First-principles data

- B hopping along Si²⁺-Si³⁺-O at a Si(001)/SiO2 interface, model B (entry 6: Si-Si 2.32 Å, Si-O-Si 137°) at +6.0% strain: PET-MAD (a learned potential) total-energy change for the migration step 0.502 eV, migration barrier 1.68 eV